Formula; Space group; Theory; Atomic volume [Å^3/atom]
Ba2ZrSe4; I4/mmm; r²SCAN+rVV10; 31.2